Calculated properties

formula	case	theory	remark	N 1s BE shift with respect to N attached to 2 C and one Hf in gas-phase tetrakis(ethylmethylamino)hafnium [eV]
am-SiO2 with a surface F concentration of 4.1 at./nm²	N atom (bonded to 2 C and Hf, and to Si of the surface) of intact adsorbed Hf(NEtMe)4, at a coverage of 0.69/nm²	PBEsol ΔSCF on r²SCAN+rVV10 geometries	not checked against measurements; one small patch, and a learned potential made the glass; the surface is metastable, as it has a lower form	1.92